Calculated properties

Calculations on Zr5PtSb3 (space group P63/mcm) with r2SCAN yield a weighted surface energy of the Wulff shape of 1.27 J/m^2, an area fraction of the dominant facet family in the Wulff shape of 57 %, a particle flatness (Wulff model) of 1, a degree of elongation of the equilibrium particle shape of 1.18, an ECS sphericity of 0.93 and a 5 nm particle formation energy of -0.697 eV atom⁻¹.
With r2SCAN, we obtain for CaY3Si4 (space group Pmmn) a weighted surface energy of the Wulff shape of 0.84 J/m^2, an area fraction of the dominant facet family in the Wulff shape of 45 %, a particle flatness (Wulff model) of 1.66, a degree of elongation of the equilibrium particle shape of 1.23, an ECS sphericity of 0.82 and a 5 nm particle formation energy of -0.656 eV atom⁻¹.
Calculations on Zr3Ta6PbSnC7 (space group P3m1) (face: (1 0 6)) with r2SCAN yield a weighted surface energy of the Wulff shape of 0.68 J/m^2, an area fraction of the dominant facet family in the Wulff shape of 71 %, a particle flatness (Wulff model) of 5.41, a degree of elongation of the equilibrium particle shape of 1, an ECS sphericity of 0.57 and a 5 nm particle formation energy of -0.573 eV atom⁻¹.
Calculations on BaIn2Al2 (space group I4/mmm) (face: (0 0 1)) with r2SCAN+rVV10 yield a weighted surface energy of the Wulff shape of 0.78 J/m^2, an area fraction of the dominant facet family in the Wulff shape of 53 %, a particle flatness (Wulff model) of 1, a degree of elongation of the equilibrium particle shape of 1.03, an ECS sphericity of 0.94 and a 5 nm particle formation energy of -0.208 eV atom⁻¹.